According to vdW-DF3-opt2, AgSi2Bi2As [Cc] has a density of states N(E) averaged over approximately E_F ± 0.4 eV of 0.255 states/eV per atom.